Relaxed structures from a DFT study of CH3O adsorbed on Rh(111) precovered with 1.9 (EtCp) per nm²

They can include metastable forms and reference structures, such as a clean host or a free molecule. Learned potentials proposed many of the starting structures, and made any amorphous part.

A slab (C22H30ORh100), relaxed in rev-vdW-DF2 with the first 50 atoms held:
153
Lattice="13.4753 0 0 -6.7377 11.67 0 0 0 25" pbc="T T F"
Rh 0 1.556 6
Rh 2.695 1.556 6
Rh 5.39 1.556 6
Rh 8.085 1.556 6
Rh 10.78 1.556 6
Rh -1.347 3.89 6
Rh 1.348 3.89 6
Rh 4.043 3.89 6
Rh 6.738 3.89 6
Rh 9.433 3.89 6
Rh -2.695 6.224 6
Rh 0 6.224 6
Rh 2.695 6.224 6
Rh 5.39 6.224 6
Rh 8.085 6.224 6
Rh -4.043 8.558 6
Rh -1.347 8.558 6
Rh 1.348 8.558 6
Rh 4.043 8.558 6
Rh 6.738 8.558 6
Rh -5.39 10.892 6
Rh -2.695 10.892 6
Rh 0 10.892 6
Rh 2.695 10.892 6
Rh 5.39 10.892 6
Rh 1.348 0.778 8.2
Rh 4.043 0.778 8.2
Rh 6.738 0.778 8.2
Rh 9.433 0.778 8.2
Rh 12.128 0.778 8.2
Rh 0 3.112 8.2
Rh 2.695 3.112 8.2
Rh 5.39 3.112 8.2
Rh 8.085 3.112 8.2
Rh 10.78 3.112 8.2
Rh -1.347 5.446 8.2
Rh 1.348 5.446 8.2
Rh 4.043 5.446 8.2
Rh 6.738 5.446 8.2
Rh 9.433 5.446 8.2
Rh -2.695 7.78 8.2
Rh 0 7.78 8.2
Rh 2.695 7.78 8.2
Rh 5.39 7.78 8.2
Rh 8.085 7.78 8.2
Rh -4.043 10.114 8.2
Rh -1.347 10.114 8.2
Rh 1.348 10.114 8.2
Rh 4.043 10.114 8.2
Rh 6.738 10.114 8.2
Rh 5.396 0.001 10.346
Rh 8.09 0.001 10.347
Rh -2.692 9.332 10.341
Rh -1.339 2.328 10.362
Rh 1.337 2.336 10.363
Rh 4.033 2.334 10.35
Rh 9.438 2.339 10.365
Rh 6.741 2.358 10.374
Rh -0.001 4.682 10.381
Rh 2.696 4.676 10.367
Rh 5.404 4.665 10.367
Rh 8.084 4.668 10.375
Rh 10.774 4.668 10.36
Rh -1.339 6.987 10.38
Rh 1.345 6.998 10.375
Rh 4.046 6.997 10.369
Rh 6.75 7.004 10.376
Rh 9.427 7.002 10.379
Rh -5.373 9.331 10.402
Rh -0.006 9.304 10.416
Rh 2.685 9.326 10.361
Rh 5.39 9.34 10.382
Rh -4.059 11.662 10.366
Rh 4.06 11.655 10.375
Rh 6.737 11.663 10.375
Rh 8.074 1.529 12.505
Rh 2.712 1.576 12.508
Rh 5.379 1.557 12.518
Rh 10.759 1.565 12.505
Rh -1.359 3.88 12.518
Rh 1.345 3.864 12.509
Rh 4.041 3.876 12.512
Rh -2.677 6.185 12.486
Rh 5.369 6.228 12.506
Rh 6.734 8.547 12.505
Rh 4.049 8.569 12.51
Rh -2.68 10.946 12.491
Rh 0.003 10.916 12.516
Rh 2.677 10.895 12.511
Rh -0.008 1.567 12.615
Rh 9.431 3.87 12.608
Rh 2.703 6.195 12.589
Rh -4.014 8.591 12.572
Rh -1.391 8.596 12.559
Rh 8.084 6.232 12.673
Rh 1.342 8.566 12.671
Rh -5.387 10.897 12.682
Rh 5.357 10.903 12.75
Rh 6.728 3.874 12.75
Rh 0.005 6.207 12.765
O -2.728 8.412 14.275
C 0.01 0.961 14.64
C 8.931 4.202 14.638
C 2.269 6.435 14.634
C 1.196 0.077 14.68
C 8.785 5.674 14.664
C 7.386 6.002 14.714
C 2.193 7.905 14.653
C 0.813 8.307 14.722
C -5.986 10.38 14.71
C 12.293 0.077 14.776
C 7.557 3.639 14.777
C 6.625 4.737 14.761
C 0.874 5.938 14.794
C -0.002 7.075 14.776
C 6.016 10.381 14.756
H 7.865 1.516 14.918
H 5.334 1.828 14.89
H -1.394 4.161 14.904
H -2.693 10.431 14.884
H 2.802 10.862 14.893
H 2.164 0.422 15.049
H 10.649 1.452 14.965
H 1.107 3.815 15.032
H 9.584 6.345 14.992
H 3.029 8.527 14.977
H 6.978 6.938 15.101
H 0.47 9.258 15.132
H -5.4 9.541 15.086
H 0.027 1.892 15.214
H 9.741 3.739 15.215
H 5.612 4.686 15.166
H 3.078 5.928 15.174
H -1.021 7.075 15.162
H 5.457 9.537 15.165
C -2.659 9.395 15.294
C 11.084 0.592 15.521
C 7.37 2.327 15.499
C 0.622 4.663 15.56
C 5.937 1.922 15.816
C -0.84 4.346 15.848
C 3.257 11.247 15.83
H -1.714 9.283 15.857
H -3.5 9.266 16.001
H 5.913 0.947 16.325
H 9.188 0.035 16.422
H 7.948 2.399 16.444
H -1.34 5.177 16.369
H 3.649 10.39 16.399
H 11.46 1.02 16.473
H 5.437 2.661 16.462
H -0.935 3.449 16.478
H 1.169 4.762 16.52

A slab (C22H30ORh100), relaxed in rev-vdW-DF2 with the first 50 atoms held:
153
Lattice="13.4753 0 0 -6.7377 11.67 0 0 0 25" pbc="T T F"
Rh 0 1.556 6
Rh 2.695 1.556 6
Rh 5.39 1.556 6
Rh 8.085 1.556 6
Rh 10.78 1.556 6
Rh -1.347 3.89 6
Rh 1.348 3.89 6
Rh 4.043 3.89 6
Rh 6.738 3.89 6
Rh 9.433 3.89 6
Rh -2.695 6.224 6
Rh 0 6.224 6
Rh 2.695 6.224 6
Rh 5.39 6.224 6
Rh 8.085 6.224 6
Rh -4.043 8.558 6
Rh -1.347 8.558 6
Rh 1.348 8.558 6
Rh 4.043 8.558 6
Rh 6.738 8.558 6
Rh -5.39 10.892 6
Rh -2.695 10.892 6
Rh 0 10.892 6
Rh 2.695 10.892 6
Rh 5.39 10.892 6
Rh 1.348 0.778 8.2
Rh 4.043 0.778 8.2
Rh 6.738 0.778 8.2
Rh 9.433 0.778 8.2
Rh 12.128 0.778 8.2
Rh 0 3.112 8.2
Rh 2.695 3.112 8.2
Rh 5.39 3.112 8.2
Rh 8.085 3.112 8.2
Rh 10.78 3.112 8.2
Rh -1.347 5.446 8.2
Rh 1.348 5.446 8.2
Rh 4.043 5.446 8.2
Rh 6.738 5.446 8.2
Rh 9.433 5.446 8.2
Rh -2.695 7.78 8.2
Rh 0 7.78 8.2
Rh 2.695 7.78 8.2
Rh 5.39 7.78 8.2
Rh 8.085 7.78 8.2
Rh -4.043 10.114 8.2
Rh -1.347 10.114 8.2
Rh 1.348 10.114 8.2
Rh 4.043 10.114 8.2
Rh 6.738 10.114 8.2
Rh 2.692 0.012 10.346
Rh -2.692 9.334 10.339
Rh 0.006 9.334 10.341
Rh 8.076 9.335 10.34
Rh 5.371 0 10.397
Rh 10.785 0.001 10.38
Rh 1.337 2.346 10.366
Rh 6.743 2.344 10.38
Rh 9.444 2.327 10.358
Rh 12.123 2.337 10.396
Rh 4.042 2.35 10.36
Rh -2.682 4.657 10.368
Rh -0.001 4.666 10.376
Rh 2.696 4.665 10.379
Rh 5.392 4.669 10.372
Rh 8.078 4.659 10.377
Rh -4.043 7.02 10.4
Rh -1.328 6.987 10.367
Rh 1.345 6.992 10.381
Rh 4.049 7 10.383
Rh 6.72 6.995 10.371
Rh 2.698 9.347 10.372
Rh 5.386 9.35 10.366
Rh -6.73 11.662 10.417
Rh 1.365 11.662 10.374
Rh 0.026 1.547 12.504
Rh 5.386 1.534 12.513
Rh 2.7 1.583 12.518
Rh 8.074 1.563 12.503
Rh 9.435 3.874 12.506
Rh -2.719 6.232 12.5
Rh 8.104 6.242 12.508
Rh 2.692 6.26 12.502
Rh -1.325 8.562 12.499
Rh 1.328 8.573 12.518
Rh 4.037 8.55 12.507
Rh 6.728 8.553 12.505
Rh -0.012 10.88 12.518
Rh 10.754 1.553 12.621
Rh 1.353 3.889 12.597
Rh 4.045 3.881 12.596
Rh -4.036 8.527 12.553
Rh -5.4 10.901 12.551
Rh -2.665 10.909 12.555
Rh -1.36 3.895 12.709
Rh 6.754 3.885 12.724
Rh 5.391 6.237 12.709
Rh 0.002 6.251 12.723
Rh 5.401 10.884 12.692
Rh 2.662 10.885 12.752
O -4.03 10.117 14.014
C 10.769 0.929 14.649
C 0.882 4.191 14.634
C 4.521 4.162 14.634
C 11.967 0.056 14.686
C -0.481 3.624 14.692
C 5.88 3.586 14.707
C -1.437 4.696 14.735
C 4.701 5.63 14.697
C 0.707 5.659 14.706
C 6.107 5.924 14.737
C 4.806 10.352 14.718
C 9.592 0.025 14.783
C 6.859 4.644 14.77
C -0.697 5.983 14.773
C 3.33 10.336 14.757
H 7.917 1.354 14.929
H 0.17 10.687 14.89
H 12.937 0.395 15.055
H -0.664 2.623 15.082
H 6.05 2.578 15.094
H 1.487 6.323 15.087
H 3.926 6.301 15.073
H 6.536 6.842 15.148
H -2.279 7.389 15.13
H 5.408 9.528 15.105
H 10.763 1.858 15.237
H 8.719 3.644 15.178
H 1.682 3.707 15.203
H 3.713 3.682 15.197
H -2.442 4.607 15.152
H 8.806 5.412 15.211
H 2.772 9.484 15.152
H -0.652 8.072 15.262
C -4.026 10.155 15.435
C 8.365 0.519 15.511
C 8.177 4.551 15.502
C -1.258 7.181 15.501
H -4.904 9.608 15.819
H -3.103 9.684 15.814
H -4.066 11.205 15.772
C 0.556 11.152 15.821
H -0.3 11.615 16.334
H 8.716 0.978 16.459
H 0.945 10.344 16.46
C 7.984 4.531 17.025
C -1.288 6.955 17.021
H 7.396 3.654 17.337
H -1.913 6.086 17.281
H 7.451 5.431 17.369
H -0.277 6.771 17.413
H 8.955 4.494 17.543
H -1.701 7.835 17.538

A slab (C22H30ORh100), relaxed in rev-vdW-DF2 with the first 50 atoms held:
153
Lattice="13.4753 0 0 -6.7377 11.67 0 0 0 25" pbc="T T F"
Rh 0 1.556 6
Rh 2.695 1.556 6
Rh 5.39 1.556 6
Rh 8.085 1.556 6
Rh 10.78 1.556 6
Rh -1.347 3.89 6
Rh 1.348 3.89 6
Rh 4.043 3.89 6
Rh 6.738 3.89 6
Rh 9.433 3.89 6
Rh -2.695 6.224 6
Rh 0 6.224 6
Rh 2.695 6.224 6
Rh 5.39 6.224 6
Rh 8.085 6.224 6
Rh -4.043 8.558 6
Rh -1.347 8.558 6
Rh 1.348 8.558 6
Rh 4.043 8.558 6
Rh 6.738 8.558 6
Rh -5.39 10.892 6
Rh -2.695 10.892 6
Rh 0 10.892 6
Rh 2.695 10.892 6
Rh 5.39 10.892 6
Rh 1.348 0.778 8.2
Rh 4.043 0.778 8.2
Rh 6.738 0.778 8.2
Rh 9.433 0.778 8.2
Rh 12.128 0.778 8.2
Rh 0 3.112 8.2
Rh 2.695 3.112 8.2
Rh 5.39 3.112 8.2
Rh 8.085 3.112 8.2
Rh 10.78 3.112 8.2
Rh -1.347 5.446 8.2
Rh 1.348 5.446 8.2
Rh 4.043 5.446 8.2
Rh 6.738 5.446 8.2
Rh 9.433 5.446 8.2
Rh -2.695 7.78 8.2
Rh 0 7.78 8.2
Rh 2.695 7.78 8.2
Rh 5.39 7.78 8.2
Rh 8.085 7.78 8.2
Rh -4.043 10.114 8.2
Rh -1.347 10.114 8.2
Rh 1.348 10.114 8.2
Rh 4.043 10.114 8.2
Rh 6.738 10.114 8.2
Rh 8.087 0.007 10.349
Rh -1.338 2.333 10.363
Rh 1.341 2.331 10.363
Rh 4.035 2.331 10.352
Rh 9.438 2.343 10.365
Rh 6.737 2.354 10.376
Rh -0.002 4.687 10.384
Rh 2.696 4.675 10.366
Rh 5.402 4.664 10.365
Rh 8.083 4.671 10.375
Rh 10.774 4.663 10.362
Rh -1.342 6.988 10.371
Rh 1.347 6.999 10.372
Rh 4.046 6.998 10.371
Rh 6.749 7.004 10.376
Rh 9.426 7 10.375
Rh -5.391 9.346 10.366
Rh -2.69 9.337 10.37
Rh 0.014 9.324 10.363
Rh 2.689 9.33 10.36
Rh 5.385 9.344 10.379
Rh -6.737 11.668 10.374
Rh -4.037 11.65 10.402
Rh -1.356 11.66 10.378
Rh 4.062 11.661 10.375
Rh 8.077 1.532 12.505
Rh 2.712 1.58 12.507
Rh 5.38 1.561 12.518
Rh 10.758 1.572 12.506
Rh -1.362 3.888 12.52
Rh 1.347 3.866 12.511
Rh 4.037 3.881 12.513
Rh -2.68 6.229 12.506
Rh 5.368 6.228 12.506
Rh 6.732 8.548 12.503
Rh -4.036 8.558 12.51
Rh -1.355 8.557 12.492
Rh 4.053 8.57 12.506
Rh 0.013 10.903 12.507
Rh 2.682 10.899 12.511
Rh -0.012 1.572 12.605
Rh 9.43 3.88 12.608
Rh 2.699 6.197 12.597
Rh -2.678 10.883 12.641
Rh 6.727 3.877 12.739
Rh 8.092 6.243 12.69
Rh 1.361 8.572 12.664
Rh -5.399 10.89 12.658
Rh -0.007 6.214 12.764
Rh 5.359 10.904 12.75
C 0.001 0.979 14.634
C 8.924 4.192 14.638
C 2.214 6.477 14.631
C 2.145 7.949 14.65
O -2.587 10.971 14.633
C 1.188 0.104 14.662
C 8.78 5.664 14.68
C 7.381 5.996 14.721
C 0.768 8.359 14.711
C -5.984 10.406 14.705
C 12.288 0.093 14.777
C 7.548 3.632 14.766
C 6.618 4.732 14.753
C 0.814 5.987 14.784
C -0.057 7.136 14.759
C 6.017 10.399 14.76
H 7.835 1.504 14.879
H 5.297 1.871 14.853
H -1.423 4.156 14.884
H 2.797 10.876 14.891
H 2.179 0.43 14.987
H 10.639 1.464 14.952
H 9.577 6.316 15.043
H 2.982 8.565 14.982
H -3.263 9.01 14.972
H 1.079 3.879 15.077
H 6.974 6.928 15.117
H 0.426 9.316 15.11
H -5.389 9.579 15.093
H 0.019 1.917 15.199
H 9.729 3.722 15.217
H 5.605 4.679 15.154
H 3.012 5.97 15.19
H -1.067 7.142 15.171
H 5.462 9.554 15.172
C -2.658 9.83 15.435
C 11.076 0.609 15.515
C 7.348 2.313 15.471
C 0.564 4.726 15.575
H -1.657 9.402 15.649
C 5.91 1.923 15.777
C -0.896 4.381 15.835
C 3.25 11.263 15.828
H 5.857 0.928 16.24
H -1.431 5.211 16.322
H 9.181 0.051 16.418
H 7.927 2.365 16.416
H 5.427 2.65 16.45
H -3.128 10.095 16.405
H 3.644 10.408 16.399
H 11.449 1.046 16.464
H -0.983 3.498 16.487
H 1.085 4.858 16.546

A slab (C22H30ORh100), relaxed in rev-vdW-DF2 with the first 50 atoms held:
153
Lattice="13.4753 0 0 -6.7377 11.67 0 0 0 25" pbc="T T F"
Rh 0 1.556 6
Rh 2.695 1.556 6
Rh 5.39 1.556 6
Rh 8.085 1.556 6
Rh 10.78 1.556 6
Rh -1.347 3.89 6
Rh 1.348 3.89 6
Rh 4.043 3.89 6
Rh 6.738 3.89 6
Rh 9.433 3.89 6
Rh -2.695 6.224 6
Rh 0 6.224 6
Rh 2.695 6.224 6
Rh 5.39 6.224 6
Rh 8.085 6.224 6
Rh -4.043 8.558 6
Rh -1.347 8.558 6
Rh 1.348 8.558 6
Rh 4.043 8.558 6
Rh 6.738 8.558 6
Rh -5.39 10.892 6
Rh -2.695 10.892 6
Rh 0 10.892 6
Rh 2.695 10.892 6
Rh 5.39 10.892 6
Rh 1.348 0.778 8.2
Rh 4.043 0.778 8.2
Rh 6.738 0.778 8.2
Rh 9.433 0.778 8.2
Rh 12.128 0.778 8.2
Rh 0 3.112 8.2
Rh 2.695 3.112 8.2
Rh 5.39 3.112 8.2
Rh 8.085 3.112 8.2
Rh 10.78 3.112 8.2
Rh -1.347 5.446 8.2
Rh 1.348 5.446 8.2
Rh 4.043 5.446 8.2
Rh 6.738 5.446 8.2
Rh 9.433 5.446 8.2
Rh -2.695 7.78 8.2
Rh 0 7.78 8.2
Rh 2.695 7.78 8.2
Rh 5.39 7.78 8.2
Rh 8.085 7.78 8.2
Rh -4.043 10.114 8.2
Rh -1.347 10.114 8.2
Rh 1.348 10.114 8.2
Rh 4.043 10.114 8.2
Rh 6.738 10.114 8.2
Rh 2.702 0 10.343
Rh 8.09 4.672 10.347
Rh -2.688 9.333 10.345
Rh -1.352 2.34 10.375
Rh 1.346 2.345 10.362
Rh 4.055 2.333 10.352
Rh 6.749 2.323 10.364
Rh 9.425 2.326 10.362
Rh -2.675 4.657 10.376
Rh 0 4.664 10.376
Rh 2.684 4.664 10.366
Rh 5.388 4.686 10.378
Rh -4.037 7.026 10.391
Rh -1.33 6.997 10.364
Rh 1.349 7.003 10.368
Rh 4.041 7.004 10.37
Rh 6.721 7.003 10.38
Rh 2.697 9.341 10.379
Rh 5.387 9.327 10.369
Rh 8.067 9.327 10.367
Rh 0.008 9.353 10.381
Rh -1.347 11.647 10.412
Rh -6.717 11.662 10.398
Rh 1.347 11.665 10.378
Rh 4.044 11.665 10.366
Rh 0.001 1.534 12.51
Rh 2.713 1.578 12.504
Rh 5.369 1.567 12.51
Rh 10.787 1.572 12.504
Rh 4.053 3.867 12.514
Rh 6.742 3.893 12.503
Rh 9.424 3.893 12.511
Rh -2.707 6.233 12.511
Rh 2.695 6.212 12.499
Rh 8.11 6.202 12.505
Rh -4.036 8.527 12.545
Rh -1.337 8.54 12.52
Rh 1.345 8.533 12.508
Rh -2.677 10.896 12.543
Rh 5.39 10.92 12.515
Rh 0.005 6.226 12.624
Rh 4.037 8.56 12.574
Rh -5.404 10.917 12.552
Rh 2.706 10.89 12.599
Rh 8.09 1.578 12.678
Rh 1.367 3.871 12.676
Rh 5.385 6.19 12.72
Rh 6.732 8.545 12.693
Rh -1.368 3.898 12.757
Rh -0.003 10.879 12.764
O -4.078 10.174 14.041
C 0.091 5.587 14.64
C 4.495 8.313 14.62
C 2.23 11.221 14.63
C 8.813 1.019 14.662
C 7.413 1.344 14.716
C 0.777 3.313 14.703
C 1.253 4.669 14.676
C 4.635 6.848 14.69
C 6.8 7.753 14.725
C 5.873 8.85 14.685
C 6.66 0.075 14.765
C -0.698 3.352 14.752
C -1.12 4.731 14.781
C 6.025 6.484 14.766
C 0.861 10.651 14.78
H 9.609 1.673 15.017
H 9.6 3.896 14.974
H -2.741 6.136 14.997
H 1.159 8.526 14.961
H -1.356 8.832 14.975
H 6.086 9.858 15.047
H 7.005 2.277 15.11
H 1.351 2.464 15.076
H 2.226 4.969 15.066
H 7.495 4.964 15.129
H 3.839 6.21 15.077
H 7.814 7.814 15.127
H 5.65 0.026 15.175
H -1.274 2.52 15.162
H 0.136 6.512 15.225
H 3.686 8.8 15.171
H 3.05 10.777 15.208
H 5.818 4.436 15.325
C -4.176 10.376 15.444
C -2.301 5.276 15.548
C 6.511 5.273 15.52
C 0.685 9.354 15.534
H -3.976 11.436 15.681
H -5.189 10.117 15.793
C 10.086 4.274 15.896
C -0.749 8.992 15.89
H -3.441 9.738 15.96
H 10.489 3.412 16.451
H 9.312 4.742 16.519
H -1.893 5.707 16.485
H -0.79 8.069 16.487
H 1.279 9.445 16.467
H -1.222 9.792 16.479
C 6.599 5.54 17.03
H 7.302 6.359 17.25
H 5.617 5.823 17.438
H 6.945 4.644 17.566
